- LiNiAcF6 (space group P312, no. 149): r²SCAN+U avg. Bader vol. (Li) 2.9 Å3, avg. Bader vol. (Ni) 8.7 Å3, avg. Bader vol. (Ac) 22.6 Å3, avg. Bader vol. (F) 15.0 Å3
- Fe2SiP (space group Pmc21, no. 26): r²SCAN avg. Bader vol. (Fe) 10.5 Å3, avg. Bader vol. (Si) 11.5 Å3, avg. Bader vol. (P) 14.1 Å3
- C38H18O12S2 (space group P-1, no. 2): r²SCAN+rVV10 shifted to the HSE06 gap theoretical absorption edge offset above Eg 0.06 eV, photon energy at which the direct absorption coefficient reaches 10 μm⁻¹ 2.86 eV, absorption coefficient at 589 nm from direct transitions 0.00 per μm, ideal solar cell efficiency for a 0.5 μm thick absorber with direct absorption only 12.2 %
- TiPdPb (space group F-43m): r²SCAN K0 119 GPa